Computed values

Within r²SCAN, AlN in P6$_3$mc (wurtzite phase, under pure shear stress on the (11-20) plane in the [0001] direction) (remark: on a k-mesh that may miss the band edges; past the first instability in r2SCAN) is found to have a computed band gap at 28% shear strain of 3.55 eV, a computed band gap at 31.5% shear strain of 3.49 eV and a computed band gap at 35% shear strain of 4.18 eV. Ordered As-for-Si substitution (1 per 16 Si sites) in Si in Fd-3m (cell formula Si$_{15}$As, SG F-43m, charge 0, tensile axis [111], other σ$_{ij}$ = 0) was studied in r²SCAN (remark: on a coarse k-mesh that may miss the band edges), where its band gap at the r2SCAN peak stress (highest occupied to lowest unoccupied level, zero if the solute adds carriers) equals 0.00 eV.